At the DFT-r2SCAN level, vanadium molybdenum silicide (VMo3Si8) (P4/mmm, #123) shows a theoretical band gap of 0.0 eV.

At the DFT-r2SCAN level, lithium barium telluride (Li4BaTe3) (Cmcm, #63) shows a formation energy of -1.4 eV/atom.

According to DFT-r2SCAN, SrCu2GeSe4 (Ama2) has a theoretical band gap of 0.8 eV.

According to DFT-HSE06, Zn2NI (Pnma, #62) has a theoretical band gap of 3.0 eV.

At the DFT-r2SCAN level, holmium platinum silicide (HoPt2Si2) (I4/mmm, #139) (remark: 4f moments left out) shows a magnetic moment of 0.0 μB/atom.

At the r2SCAN+rVV10 level, Co2Mn3S4Br2 (P-4m2, #115) shows a theoretical monolayer Eg,dir − Eg of 0.14 eV, an ionisation energy of a free-standing layer of 6.09 eV, a work function difference ΔΦ between the two faces of a free-standing layer of 0.00 eV, a theoretical ΔEg (free-standing 1L − bulk) of 0.02 eV and a total magnetic moment per area of an isolated single layer of 0 μB per nm².

According to DFT-r2SCAN, NaAsTe2 (R-3m) has a formation energy of -0.4 eV/atom.

At the DFT-HSE06 level, lithium tetrafluoroaluminate (Pnc2, #30) shows a magnetic moment of 0.0 μB/atom.

According to DFT-r2SCAN, Sr2Co2O5 (Pmmm) has a magnetic moment of 0.0 μB/atom.

At the DFT-HSE06 level, I3Br2Cl (Cmcm) shows a theoretical band gap of 2.4 eV.

According to DFT-r2SCAN, MgB2C2 (Pnma) has a shear modulus G of 106 GPa and an elastic modulus of 234 GPa.

At the DFT-r2SCAN level, manganese iron sulfide (Mn5Fe2S8) (Amm2, #38) shows a density of 3.34 g/cm^3, a formation energy ΔEcp relative to the most competing phases of 24 meV per atom and a crystal binding energy relative to isolated atoms of 4.18 eV/atom.

According to DFT-PBE, holmium vanadium boride (HoVB4) (P6/mmm, #191) (remark: 4f moments left out) has a magnetic moment of 0.0 μB/atom.

At the r2SCANh level, Zn2Al3As3Te2 (Imm2, #44) shows a theoretical band gap of 2.2 eV.

According to DFT-r2SCAN, thallium palladium selenide (Tl2Pd3Se4) (Fmmm, #69) has a formation energy of -0.4 eV/atom.

At the DFT-PBE level, potassium barium indium phosphide (KBaInP2) (Cmc2_1, #36) shows a formation energy of -0.6 eV/atom.